Computed values

inverse Heusler GaNiFe2 was studied in r2SCAN, where its energy of formation equals -0.18 eV per atom.

MgGa4P4S (R3m) was studied in r2SCAN+D3(BJ)-ATM (remark: doubtful), where its mean electron mass equals 0.20 electron masses.

Within r2SCAN, AlGa2Ni2 (P-3m1) (-0.5% biaxial strain in the (0001) plane) is found to have a strain normal to the (0001) plane of 0.198 %.

Within SevenNet-l3i5 (machine-learned potential), Zr2MoRh (P4/mmm) is found to have an elastic constant C44 of 17.41 GPa, a Poisson's ratio (Hill average) of 0.435, a longitudinal speed of sound in a polycrystal of 4.650 km/s, a transverse speed of sound in a polycrystal of 1.577 km/s and an elastic Debye temperature of 201.5 K.

Within HSE06, InRh2Nb2 (I4/mmm) (remark: doubtful: it relaxed to a cell whose proportions differ from the given one's by over 8%) is found to have a volume of 16.8 Å³ per atom.

La2PtAl3 (R-3m) was studied in PBEsol (remark: without LO-TO splitting), where its top optical phonon equals 319 cm⁻¹.

Ni3PtGe2Si2 (Amm2) was studied in HSE06, where its density of states within about 0.2 eV of the Fermi level equals 0.212 states/eV per atom.

CaSO4 (Pmn2_1) was studied in PBEsol, where its elastic Debye temperature equals 424.7 K.

VSrO2 (C2/m) was studied in vdW-DF-C09, where its largest spin moment on one atom equals 2.222 μB.

Ta4Ti2CN5 (P3m1) was studied in PBEsol, where its net moment equals 0.06 μB per atom.

Cu2ZnGeTe2Se2 (P1) was studied in PET-MAD-S 1.6 (machine-learned potential), where its energy of formation equals -0.33 eV per atom.

CsYSTe (R3m) was studied in TM, where its mean electron mass equals 0.46 electron masses.

Within PBEsol on HSE06 bands + spin-orbit coupling, cinnabar (HgS) (P3_221) (-0.75% uniaxial strain along [0001]) is found to have an electron mobility at 300 K (mean over directions) of 47.74 cm²/(V s), an electron mobility at 300 K (along the stress) of 63.82 cm²/(V s) and an electron mobility at 300 K (across the stress, on average) of 39.71 cm²/(V s). In the lab, unstrained HgS (trigonal, P3121) shows an electron mobility of 45 cm²/(V s) (300 K, Hall mobility).

Zr3In (Pmmm) was studied in HISS (remark: without LO-TO splitting), where its top optical phonon equals 185 cm⁻¹.

Within PET-OMat-S (machine-learned potential), NbPdCu4 (F-43m) is found to have a lowest optical phonon at the zone centre (negative if imaginary) of 89.98 cm⁻¹.

Within WC, AuTa4 (I4/m) is found to have a density of states within about 0.4 eV of the Fermi level of 0.875 states/eV per atom.

Sc2O2S (C2/c) was studied in SevenNet-l3i5 (machine-learned potential), where its lowest optical phonon at the zone centre (negative if imaginary) equals 139.1 cm⁻¹.

Bi2Mg2Sr (I4/mmm) was studied in PBEsol, where its energy of formation equals -0.54 eV per atom.

Within HSE06, IrRbS2 (R-3m) is found to have a calculated band gap of 2.30 eV.

Within PBEsol, ZnNiRhZr (F-43m) is found to have a volume of 14.5 Å³ per atom.

Within r2SCAN, CdZnSr2O2Se2 (Cm) is found to have a density of 5.043 g/cm³, a mean distance to the nearest neighbour of 2.252 Å, a lattice constant a of 13.99 Å, a lattice constant b of 4.098 Å, a lattice constant c of 6.242 Å and a β of the conventional cell of 92.06 °.

Within LDA, MgTiRuIr (F-43m) (-2% biaxial strain in the (111) plane) is found to have a density of states within about 0.2 eV of the Fermi level of 0.693 states/eV per atom and a mean Fermi velocity of 4.434 10⁵ m/s.

Within MACE-MPA-0 (machine-learned potential), VWN (P3m1) is found to have a volume of 11.4 Å³ per atom.

Within HSE06, NiRuWNb (P-1) is found to have a volume of 14.2 Å³ per atom.